DFT results

## amorphous InGaZnO_x (In/Ga/Zn molar ratio 1/1/2), Zn atom (neighbours O at 1.87, 1.90 and 1.93 Å; nearest metal Ga at 2.86 Å; 1.94 Å from the defect) at an O vacancy (charge +1; the missing O was bonded to 2 In and 2 Zn; nearest metals Zn at 1.9 Å, In at 2.0 Å, In at 2.5 Å, Zn at 3.0 Å and Ga at 3.4 Å)
LAK on r2SCAN geometries results
remark: not checked against measurements; a learned potential made the glass; the isotropic part lacks core polarization; this form is never the stable one in HSE06
isotropic ⁶⁷Zn hyperfine coupling: 16.1 MHz
principal ⁶⁷Zn hyperfine value (smallest in size): 8.7 MHz
principal ⁶⁷Zn hyperfine value (middle in size): 10.5 MHz
principal ⁶⁷Zn hyperfine value (largest in size): 29.2 MHz

## amorphous In-Ga-Zn oxide (In:Ga:Zn = 3:1:1), In atom (bonded to 6 O; 3.90 Å from the defect) at interstitial H (charge +1; as a hydroxyl; nearest metals In at 2.5 Å, Ga at 2.6 Å, In at 2.7 Å, In at 2.7 Å and In at 2.8 Å)
DFT (r2SCAN) results
remark: such values missed their lab check, which had only other elements; a learned potential made the glass
quadrupole coupling C_Q of ¹¹⁵In: 183 MHz
field-gradient asymmetry η: 0.54

## splitting of CH<sub>2</sub>OH* into co-products CH<sub>2</sub>* and OH* on the (110) face of tungsten
optB88-vdW//rev-vdW-DF2 results
remark: not checked against measurements
reaction energy (each species adsorbed separately): -1.65 eV

## N in-diffusion at Si-terminated ZrSi<sub>2</sub>(021), axes c < a < b, 1.6 N atoms/nm², from its most stable site on the surface to that up to 2.58 Å deep
r2SCAN+rVV10 on rescaled rev-vdW-DF2 geometries results
remark: not checked against measurements
overall barrier (without zero-point energy): 1.62 eV